First-principles data

We ran DFT (r2SCAN) on the point defect V_Cu^0 in Cu6InO8 (Fm-3m, No. 225) (under copper-rich conditions) and found that its formation energy is 2.62 eV.
When the point defect V_C^0 in Sc3C4 (P4/mnc, No. 128) (Wyckoff position 4e at (0, 0, 0.46), C-rich limit) is calculated with DFT (r2SCAN), the formation energy is 0.32 eV.
We ran DFT (r2SCAN) on the point defect V_Y^0 in YCu4Al8 (I4/mmm, No. 139) (under yttrium-rich conditions) and found that its formation energy is 2.54 eV.
We ran DFT (r2SCAN) on the point defect V_P^0 in wurtzite gallium monophosphide (P63mc, No. 186) (under phosphorus-rich conditions) and found that its formation energy is 3.97 eV.
When the point defect V_B^0 in Pd3B (Pnma, No. 62) (under boron-rich conditions) is calculated with DFT (r2SCAN), the formation energy is 0.97 eV.
We ran DFT (r2SCAN) on the point defect V_Cr^0 in Ba3CrN3 (P63/m, No. 176) (under chromium-rich conditions) and found that its formation energy is 4.20 eV.
We ran r2SCAN+rVV10 on the point defect V_Te^0 in LaAsTe (Pnma, No. 62) (under tellurium-rich conditions) and found that its formation energy is 3.25 eV.
When the point defect Va_O^0 in VO(SeO3) (vanadyl selenite) (P21/c, No. 14) (Wyckoff position 4e at (0.44, 0.51, 0.81), O-rich limit) is calculated with r2SCAN+U, the formation energy is 2.52 eV.
We ran DFT (r2SCAN) on the point defect V_Cd^0 in Li2CdPb (Fm-3m, No. 225) (under cadmium-rich conditions) and found that its formation energy is 0.50 eV.
We ran DFT (r2SCAN) on a neutral Nb vacancy in Ta4NbC4 (I4/m) (Nb-rich) and found that its formation energy is 2.94 eV.
We ran r2SCAN+rVV10 on the point defect V_S^0 in C2H5KN3O4PS (P-1, No. 2) (under sulfur-rich conditions) and found that its formation energy is 1.57 eV.
We ran DFT (r2SCAN) on the point defect V_In^0 in BaCuIn2 (Cmcm, No. 63) (under indium-rich conditions) and found that its formation energy is 1.47 eV.
We ran DFT (r2SCAN) on the point defect V_Cu^0 in Cu3(AsO4)2 (copper(II) orthoarsenate) (P-1, No. 2) (Wyckoff position 1a at (0, 0, 0), Cu-rich limit) and found that its formation energy is 3.61 eV.
We ran DFT (r2SCAN) on the point defect V_Bi^0 in Bi2WO6 (bismuth tungsten oxide) (Aea2, No. 41) (under bismuth-rich conditions) and found that its formation energy is 6.47 eV.
We ran DFT (r2SCAN) on the point defect V_Ca^0 in Ca3MoO6 (R-3, No. 148) (under calcium-rich conditions) and found that its formation energy is 9.51 eV.
We ran DFT (r2SCAN) on the point defect V_Mo^0 in MoRu3 (P-6m2, No. 187) (under molybdenum-rich conditions) and found that its formation energy is 2.05 eV.
When a neutral Bi vacancy in BiIrS (P213) (Bi-rich) is calculated with DFT (r2SCAN) (remark: ends as S on Bi's site beside a vacancy of S), the formation energy is 3.31 eV.
When a neutral As vacancy in As8Se3 (R-3m) (site 6c at 0 0 0.36, As-rich) is calculated with r2SCAN+rVV10, the formation energy is -0.43 eV.
When the point defect V_Ba^0 in Ba2NiCuP2 (P-6m2, No. 187) (under barium-rich conditions) is calculated with DFT (r2SCAN), the formation energy is 2.99 eV.
We ran DFT (r2SCAN) on a neutral Ge vacancy in Ti2GeSi (P21/m) (Ge-rich) and found that its formation energy is 2.25 eV.
We ran DFT (r2SCAN) on the point defect V_Al^0 in LaAlO3 (lanthanum aluminium oxide) (I4/mcm, No. 140) (under aluminum-rich conditions) and found that its formation energy is 12.99 eV.
We ran DFT (r2SCAN) on a neutral S vacancy in Cu2MgSiS4 (Pmn21) (site 2a at 0 0.36 0.89, S-rich) and found that its formation energy is 3.28 eV.
We ran r2SCAN+rVV10 on the point defect V_Bi^0 in Ba3BiP (Pnma, No. 62) (under bismuth-rich conditions) and found that its formation energy is 3.24 eV.
We ran DFT (r2SCAN) on the point defect V_Hf^0 in Sc5Hf3N8 (R-3m, No. 166) (under hafnium-rich conditions) and found that its formation energy is 3.79 eV.
We ran r2SCAN+U on the point defect Va_Sr^0 in SrV4O10 (P-1, No. 2) (under strontium-rich conditions) and found that its formation energy is 7.70 eV.
When the point defect V_Ti^0 in Ti2Rh (I4/mmm, No. 139) (under titanium-rich conditions) is calculated with DFT (r2SCAN) (remark: ends as Rh on Ti's site beside a vacancy of Rh), the formation energy is 2.86 eV.
When the point defect V_Sr^0 in monoclinic double perovskite Sr2CrSbO6 (C2/m, No. 12) (under strontium-rich conditions) is calculated with r2SCAN+U, the formation energy is 8.52 eV.
We ran DFT (r2SCAN) on the point defect V_Ga^0 in ordered GaAs0.875P0.125 (F-43m, No. 216) (Wyckoff position 16e at (0.13, 0.13, 0.13), Ga-rich limit) and found that its formation energy is 3.70 eV.
When the point defect V_Zn^0 in Sr2Pt3ZnSi4 (P-4m2, No. 115) (under zinc-rich conditions) is calculated with DFT (r2SCAN), the formation energy is 0.97 eV.
We ran r2SCAN+rVV10 on a neutral F vacancy in PHF4 (P21/c) (site 4e at 0.06 0.64 0.92, F-rich) and found that its formation energy is 5.04 eV.
When the point defect V_O^0 in Gd6MoO12 (R-3, No. 148) (Wyckoff position 18f (0.04, 0.18, 0.89), in the O-rich limit) is calculated with DFT (r2SCAN), the formation energy is 4.57 eV.
When a neutral F vacancy in Ba3Al2F12 (Pnnm) (site 4g at 0.04 0.86 0, F-rich) is calculated with DFT (r2SCAN), the formation energy is 6.69 eV.